First-principles data

crystal	space group	method	result
Bi3Sb2Te2	#12	r²SCAN+rVV10	shear modulus 13 GPa; Young's modulus 35 GPa
KSeH	#160	HSE06+D3	highest vibration at Γ, without the longitudinal shift, in HSE06 2381 cm⁻¹; scattering efficiency of the strongest Raman line above 50 cm⁻¹ in HSE06 457.5 10⁻⁹ per cm and steradian; share of the strongest Raman line in the spectrum's area, in HSE06 73 %; scattering efficiency of all the Raman lines above 50 cm⁻¹, longitudinal ones aside, in HSE06 624.6 10⁻⁹ per cm and steradian; frequency of the strongest Raman line in HSE06 2381 cm⁻¹